We ran r²SCAN+SOC on Na2CaHf3O8 (R3m, #160) and found that its SOC-induced valence-band spin splitting is 1 meV and its conduction band spin-splitting energy is 0.00 meV. When AuSc2NpO8 (C2/m, #12) is calculated with r²SCAN+SOC, the SOC-induced valence-band spin splitting is 0.00 meV, the spin-splitting parameter α of the valence band is 0.00 eV Å, the conduction band spin-splitting energy is 0.00 meV and the linear spin-splitting coefficient of the conduction band is 0.00 eV Å. When NaGaGeO4 (I-4, #82) is calculated with r²SCAN+SOC, the SOC-induced valence-band spin splitting is 0.00 meV and the conduction band spin-splitting energy is 0.00 meV. We ran r²SCAN+SOC on Ca2SnI6 (P-31m, #162) and found that its SOC-induced valence-band spin splitting is 0.00 meV, its spin-splitting parameter α of the valence band is 0.00 eV Å, its split-off gap in the conduction band is 0.33 eV, its conduction band spin-splitting energy is 0.00 meV and its linear spin-splitting coefficient of the conduction band is 0.00 eV Å. We ran r²SCAN+SOC on ordered Ba0.5Sr0.5As (P-62m, #189) and found that its SOC-induced valence-band spin splitting is 0.00 meV and its conduction band spin-splitting energy is 0.00 meV. We ran r²SCAN+SOC on SrNb2O3(PO4)2 (R-3m, #166) and found that its SOC-induced valence-band spin splitting is 0.00 meV, its spin-splitting parameter α of the valence band is 0.00 eV Å, its conduction band spin-splitting energy is 0.00 meV and its linear spin-splitting coefficient of the conduction band is 0.00 eV Å. When BiPtF7 (P2_1/c, #14) is calculated with r²SCAN+SOC, the SOC-induced valence-band spin splitting is 0.00 meV, the spin-splitting parameter α of the valence band is 0.00 eV Å, the conduction band spin-splitting energy is 0.00 meV and the linear spin-splitting coefficient of the conduction band is 0.00 eV Å. When ordered Sr0.75Ca0.25O (Cmmm, #65) is calculated with r²SCAN+SOC, the SOC-induced valence-band spin splitting is 0.00 meV, the spin-splitting parameter α of the valence band is 0.00 eV Å, the conduction band spin-splitting energy is 0.00 meV and the linear spin-splitting coefficient of the conduction band is 0.00 eV Å.